First-principles data

With PBEsol, we obtain for a single Mn adatom on H-terminated Si(111) (one H per surface Si atom) (remark: the same calculation in r2SCAN+rVV10 missed its lab check on barriers; the adatom is metastable, as it's lower once it enters or rearranges the surface) a hopping diffusion barrier in the easiest direction of 0.349 eV.

Calculations on the reaction Hf(NMe2)4 → C8H23HfN4* + H* (by C-H scission; Hf(NMe2)4 = tetrakis(dimethylamido)hafnium) at a full inhibitor layer of pivalic acid (bound by tBuCOOH → C5H9O2* + ½ H2; 3.4 per nm²), less one molecule per cell, on clean Cu(111) surface (surface cell area 1.48 nm², p = 10 Pa) with transition-state theory on rev-vdW-DF2//r2SCAN+rVV10 (remark: not checked against measurements; assumes that the H is carried off; no path to this product was searched; the inhibitors move aside, over an unknown barrier; with estimated vibrations) yield a log10 of the net rate per site in s⁻¹, ignoring competing reactions (150 °C) of -7.5, a log10 of the net rate per site in s⁻¹, ignoring competing reactions (250 °C) of -7.1 and a log10 of the net rate per site in s⁻¹, ignoring competing reactions (350 °C) of -6.8.

Calculations on a surface Ru atom (bonded to O and 9 Ru, and to Cl of the adsorbate; 1.1 Å below the adsorbate-free surface's top heavy atom; one of 2 alike) beside reacted MoO2Cl2 (split into ClMoO2 (on O and Ru) and Cl (on Ru)) on Ru(0001), with a quarter layer of O in hcp hollows (2×2) (coverage 0.99 per nm²) with r2SCAN ΔSCF on r2SCAN+rVV10 geometries (remark: its lab check passed, but had no case like this; other products may be lower) yield a core-level Ru 3d5/2 binding energy (from the Fermi level, calibrated to one measured line) of 280.14 eV, a core-level Ru 3d5/2 binding-energy shift (relative to the substrate's own line) of 0.15 eV, an initial-state part of the Ru 3d5/2 shift (relative to the substrate's own line) of 0.19 eV and a final-state (screening) part of the Ru 3d5/2 shift (relative to the substrate's own line) of -0.04 eV.

Calculations on the gas-phase reaction Sc(nacnac)3 → Sc(nacnac)2 + nacnac (nacnac: N,N'-dimethyl-2,4-pentanediiminato) with PBE0-D3(BJ) yield a shortest Sc-N distance to the leaving ligand in the reactant of 2.232 Å, a longest Sc-N distance to the leaving ligand in the reactant of 2.237 Å, a total Wiberg-Mayer bond order to the leaving ligand of 0.81, a Bader charge on the leaving ligand in the reactant of -0.71 e and an electronic dissociation energy to unrelaxed fragments of 548 kJ/mol.

With ωB97X-D3(BJ), we obtain for gaseous TaCl2⁺ (triplet, cation of: tantalum dichloride) a harmonic wavenumber (mode 1 of 3 in ascending order) of 88 cm-1, a harmonic wavenumber (mode 2 of 3 in ascending order) of 468 cm-1 and a harmonic wavenumber (mode 3 of 3 in ascending order) of 471 cm-1.

Calculations on an O atom (bonded to 1 In, 1 Ga and 1 Zn; 3.75 Å from the defect) at an O vacancy (charge +2; the missing O was bonded to 2 In, 1 Ga and 1 Zn; nearest metals In at 2.3 Å, Zn at 2.4 Å, In at 2.4 Å, Ga at 2.7 Å and Zn at 3.2 Å) in melt-quenched amorphous InGaZnO4 (quench rate 3 K/ps) with HSE06 on r2SCAN geometries (remark: such values missed their lab check; a learned potential made the glass; the sign means little, as η is near 1) yield a quadrupole coupling C_Q of ¹⁷O of -3.07 MHz.

With optB88-vdW//rev-vdW-DF2, we obtain for the loss of one Cl atom from adsorbed SiCl2F2 to the Co/Si-terminated CoSi(100) surface, leaving SiClF2* and Cl* (remark: the same calculation in rev-vdW-DF2 missed its lab check; DFT didn't follow the whole path) an energy of the transition state relative to the gas-phase reactant of -0.23 eV.

With r²SCAN, we obtain for a Ga atom (neighbours O at 1.81, 1.83 and 1.90 Å; nearest metal Ga at 2.88 Å; 1.77 Å from the defect) with the most spin in its sphere at an O vacancy (charge +1; the missing O was bonded to 1 In and 2 Ga; nearest metals Ga at 1.8 Å, Ga at 1.9 Å, In at 2.3 Å, In at 3.5 Å and Ga at 3.6 Å) in amorphous ternary oxide containing indium and gallium in a mole ratio of 1 to 1 (remark: not checked against measurements; a learned potential made the glass; this method's Ga and In couplings were 30 to 70% too small in two measured radicals; the isotropic part lacks core polarization; this form is never the stable one in HSE06) an isotropic ⁶⁹Ga hyperfine coupling of 1076 MHz, a principal ⁶⁹Ga hyperfine value (smallest in size) of 1019 MHz, a principal ⁶⁹Ga hyperfine value (middle in size) of 1025 MHz and a principal ⁶⁹Ga hyperfine value (largest in size) of 1185 MHz.

Calculations on an O atom (bonded to 1 Ga at 1.85 Å and 2 Al at 1.88 to 1.92 Å; 1.1 Å into the amorphous Al2O3 from the interface) in a stack of Al2O3/GaAs(001) stack (Ga-terminated substrate) with HSE06 (remark: one small model of the interface) yield an intrinsic-atomic-orbital (IAO) charge of O (ground state) of -0.83 e.

With PBEsol + Landauer transport, we obtain for the C54-TiSi2(001)/C54-TiSi2(001) interface containing Cl at an areal density of 11.9 × 10¹⁴ atoms/cm² (named from the bottom of the stack upward, close-packed rows mutually parallel, a and c taken as the shortest and longest axes) (remark: the same calculation in r2SCAN missed its lab check on sharp joins of pure metals; an idealized interface; a lower structure may exist) a specific resistance of 65.1 fΩ m², a mean electron reflection probability of 97.2 % and a Landauer conductance per area of 0.01493 ×10¹⁵ S/m².

Calculations on LiAu3Sn4 [P63mc, no. 186] (after r2SCAN structural relaxation) with r²SCAN yield a ballistic conductance per area (across the (0001) plane) of 0.247 ×10¹⁵ S/m², a ballistic conductance per area (across the (10-10) plane) of 0.411 ×10¹⁵ S/m², a ballistic conductance per area (across the (11-20) plane) of 0.417 ×10¹⁵ S/m² and a ballistic conductance per area (across the (10-11) plane) of 0.412 ×10¹⁵ S/m².

Calculations on the reaction 3 MoH2Cp2(g) + SiH3N(CH3)2(g) → Mo3Si(s) + 6 CpH(g) + CH3NCH2(g) + 2 H2(g) with r2SCAN+rVV10//rev-vdW-DF2 (remark: this method missed its lab check, putting depositions too far uphill) yield an electronic reaction energy of 1.14 eV, a reaction free energy with each gas at 1 bar (200 °C) of -2.60 eV, a reaction free energy with each gas at 1 bar (300 °C) of -3.38 eV and a reaction free energy with each gas at 1 bar (400 °C) of -4.13 eV.

With r2SCAN-D4//ωB97X-D3(BJ), we obtain for gaseous HfH2F (name: fluorodihydridohafnium) (remark: not checked against measurements; a structure keeps a stray imaginary mode) a vertical ionization energy of 8.15 eV, an adiabatic ionization energy of 7.51 eV, a vertical electron affinity of 0.52 eV and an adiabatic electron affinity of 0.61 eV.

Calculations on N on O's site next to a vacancy of Al in θ-Al2O3 [C2/m] (in its lowest form at each charge) with HSE06 (remark: the supercell may bias an open shell's anisotropy; not checked against measurements) yield a change in formation energy at a hydrostatic volume change of -1.5% (charge +1, Fermi level at the valence band top) of 26 meV, a change in formation energy at a hydrostatic volume change of +1.5% (charge +1, Fermi level at the valence band top) of -38 meV, a change in formation energy at -2% biaxial strain in the (001) plane (charge +1, Fermi level at the valence band top) of -204 meV, a change in formation energy at +2% biaxial strain in the (001) plane (charge +1, Fermi level at the valence band top) of 153 meV, a change in formation energy at -1% strain under uniaxial stress along [100] (charge +1, Fermi level at the valence band top) of -41 meV and a change in formation energy at +1% strain under uniaxial stress along [100] (charge +1, Fermi level at the valence band top) of 44 meV.

Calculations on the gas-phase oxidative addition Rh(acac)(cod) + SiH4 → RhH(SiH3)(acac)(cod) (acac: acetylacetonate, cod: 1,5-cyclooctadiene) with transition-state theory with Eckart tunneling on ωB97M-V//ωB97X-D3(BJ) (remark: this method missed its lab check on rates; may be far slower at low pressure) yield a log10 of the rate constant in cm³ molecule⁻¹ s⁻¹ (100 °C, high-pressure limit) of -18.4, a log10 of the rate constant in cm³ molecule⁻¹ s⁻¹ (200 °C, high-pressure limit) of -17.3, a log10 of the rate constant in cm³ molecule⁻¹ s⁻¹ (300 °C, high-pressure limit) of -16.7 and a log10 of the rate constant in cm³ molecule⁻¹ s⁻¹ (400 °C, high-pressure limit) of -16.1.

Calculations on the aqueous cleavage of the Ge-O bond of Ge(OH)3-OSiH3 (a cluster model of SiGe's oxide) by NH2OH (by its O) (plus 3 explicit H2O, etchant conc. 1 M, proceeding associatively on a path other than the lowest found) with ωB97M-V/SMD//B3LYP-D4 (remark: this method missed its lab check) yield a Gibbs energy barrier at 25 °C (largest rise from the reactants or any minimum reached first) of 60.7 kJ/mol.

Calculations on oxygen vacancy in amorphous indium–zinc oxide (In:Zn atomic ratio 1:5) (structure 5, 150 atoms per cell, E_F = E_C, μ = ½E(O2)) with HSE06 (remark: a learned potential made the glass; not checked against measurements; the highest saddle's energy is only estimated) yield a lowest formation energy plus long-range migration barrier (charge +2) of 3.57 eV.

With ωB97M-V//ωB97X-D3(BJ), we obtain for the gas-phase dissociation Si(CH2SiMe3)Cl3⁺ → Si(CH2SiMe3)Cl2 + Cl⁺ (remark: not checked against measurements) a dissociation energy at 0 K of 8.39 eV.

Calculations on C(O) in alpha-quartz silica (charge 0, spin 1, about C1 symmetry, nucleus: Si with 3 O at 1.61 to 1.62 Å and 1 C at 1.79 Å, 1.79 Å from the atom with the most spin, the lower in isotropic coupling's size of 2 such) with PBEsol on HSE06 geometries yield a net spin on the atom (in its Voronoi cell) of 0.048 electrons.

With harmonic transition-state theory on optB88-vdW//rev-vdW-DF2, we obtain for the reaction MoO2(NH2)Br2* → MoO2(HBr)(NH)Br* on Mo/N-terminated β-Mo2N(001) (remark: the same calculation in rev-vdW-DF2 missed its lab check on barriers) a log10 of the forward rate constant in s⁻¹ (200 °C) of -1.7, a log10 of the forward rate constant in s⁻¹ (300 °C) of 0.9, a log10 of the forward rate constant in s⁻¹ (400 °C) of 2.8 and a log10 of the backward rate constant in s⁻¹ (300 °C) of 12.4.

Calculations on zinc blende AlN with Er on 4.17% of the cation sites (stress-free, one quasi-random Al46Er2N48 cell) with r²SCAN (remark: not checked against measurements) yield an energy relative to the wurtzite phase of 55.2 meV per formula unit.

Calculations on an In atom (bonded to 5 O at 2.07 to 2.31 Å) in In-Ga-Zn oxide (amorphous, 2:1:1 metal atomic ratio) (pristine, quenched model 4) with HSE06 on r2SCAN geometries (remark: such values missed their lab check, which had only other elements; a learned potential made the glass) yield a quadrupole coupling C_Q of ¹¹⁵In of -247 MHz.

Calculations on the splitting of the Si–Si bond of the Si model cluster SiH3-SiH3 on reaction with the H2F3⁻ anion under aqueous conditions (microsolvated by 3 extra waters, 1 mol/L etchant, associative route) with PBE0-D3(BJ)/SMD//B3LYP-D4 (remark: this method missed its lab check; the change with temperature is unreliable) yield a log10 of the Eyring rate per bond in s⁻¹ (80 °C, 1 mol/L of etchant) of -2.6.

With r2SCAN molecular dynamics, we obtain for one impact of a neutral 35 eV Ar atom on bare monoclinic HfO2(-111) slab (target at 0 K, bombarded at normal incidence, line of incidence 0.80 Å from O (1.2 Å below the surface) and 1.59 Å from Hf (1.2 Å below), depth zero at the highest host atom, negative on the vacuum side) (remark: one trajectory, not a mean) a gain in potential energy (at 40.1 fs) of 13.92 eV, a gain in potential energy (at 79.4 fs) of 20.36 eV, a gain in potential energy (at 119.8 fs) of 20.87 eV, a gain in potential energy (at 175.9 fs) of 17.41 eV, a gain in potential energy (at 211.9 fs) of 16.23 eV and a gain in potential energy (at 253.9 fs) of 13.03 eV.

Calculations on tricarbonyl(trimethylenemethane)ruthenium adsorbed on a full inhibitor layer of bis(dimethylamino)dimethylsilane (bound by SiMe2(NMe2)2 + H* → SiC4H12N* + C2H7N; 1.9 per nm²), less one molecule per cell, on disordered RuO2 layer on Ru(0001), with 3.8 OH per nm² (a model of ruthenium's native oxide) (in-plane cell area 1.57 nm²) with transition-state theory on r2SCAN+rVV10 (remark: not checked against measurements; one patch of a glass that a learned potential made; with estimated vibrations) yield a Arrhenius activation energy of molecular desorption (250 °C) of 0.81 eV, a log10 of the prefactor of molecular desorption in s⁻¹ (250 °C) of 17.6, a log10 of the rate constant of molecular desorption in s⁻¹ (150 °C) of 7.9, a log10 of the rate constant of molecular desorption in s⁻¹ (250 °C) of 9.7 and a log10 of the rate constant of molecular desorption in s⁻¹ (350 °C) of 11.0.

Calculations on dissociative ionization of gaseous Nb(SiH3)Cl4 into Nb(SiH3)Cl3 + Cl⁺ + 2 e⁻ by electron impact with B2GP-PLYP-D3(BJ)//ωB97X-D3(BJ) (remark: not checked against measurements) yield a thermochemical threshold energy at 0 K of 16.33 eV.

With LDA on r2SCAN+rVV10 geometries, we obtain for a free-standing (011) film of 8 cation layers cut from monoclinic (P21/c) ZrO2 (with 2 H2O taken up on each face per 38 Å² cell) (remark: the same calculation in r2SCAN+rVV10 missed its lab check) a surface energy (mean of both faces, relative to the crystal and free H2O at 0 K) of 0.08 J/m2 and an energy change from the bare film (per H2O taken up, negative if favorable) of -1.904 eV.

Calculations on the In(Zn)-V(Zn) complex in zinc oxide (ZnO) (charge 0, spin 1/2, about C1 symmetry, nucleus: O with 4 Zn at 1.96 to 1.98 Å, 3.0 Å from the atom with the most spin) with HSE06 yield a net p spin on the atom (in its PAW sphere) of 0.029 electrons.

With transition-state theory on rev-vdW-DF2//r2SCAN+rVV10, we obtain for the reaction C2H2(g) → C2H2* (addition to dangling bonds; one C atom bonds to each site) at the two atoms of one dimer (bare Si and bare Si) on otherwise H-covered 3C-SiC(001)-2×1 (in-plane supercell area 1.52 nm²) (remark: r2SCAN+rVV10 missed its lab check on barriers; a barrierless path may exist; its electronic state is in doubt; the saddle may be that of another motion) a log10 of the rate of crossing the barrier in s⁻¹ (from the gas at 1 Torr, per free site, 1600 °C) of 4.5.

With r2SCAN-D4//ωB97X-D3(BJ), we obtain for the gas-phase dissociation Zr(OiPr)4 → Zr(OiPr)3 + OiPr (remark: not checked against measurements) a bond dissociation energy at 0 K of 4.71 eV.

With PBE0-D3(BJ)//ωB97X-D3(BJ), we obtain for gaseous VI3 (name: vanadium triiodide) (remark: the singlet is spin-contaminated, so the true gap is probably about twice this) an electronic energy of the singlet relative to the triplet of 0.44 eV.

With HISS, we obtain for As(O) in β-gallium oxide (O sublattice position coordinated by 4 Ga atoms, mean separation 2.01 Å, total spin magnetization 0 μB (charge state +5), 1 μB (charge state +4)) (remark: it has rearranged away from the named sites; the same atoms are lower as another defect; one charge is never the lowest (negative U); an unsure charge correction; such values missed their lab check) a relaxation energy (charge +5, from the geometry of charge +4) of 2.21 eV, a Huang Rhys factor (charge +5, from the geometry of charge +4) of 47, an effective phonon energy (charge +5, along the +5/+4 configuration coordinate) of 45 meV and an effective phonon energy (charge +4, along the +5/+4 configuration coordinate) of 31 meV.